Computed values

At the r2SCAN+rVV10 level, a freestanding (001)-oriented HfO2 thin film 6 cation layers thick, cut from the ferroelectric orthorhombic Pca2_1 phase (polar axis c, with 1 × (NH2⁻ added on the positive face and H⁺ added on the negative face) per 26 Å² cell) (remark: not checked against measurements) shows a surface energy (mean of both faces, relative to the crystal and free NH3 at 0 K) of 1.7 J/m², an energy relative to the bulk monoclinic (P21/c) phase and free NH3 at 0 K of 513.1 meV per cation and an energy of the crystal that it was cut from relative to the bulk monoclinic (P21/c) phase of 44.8 meV per cation.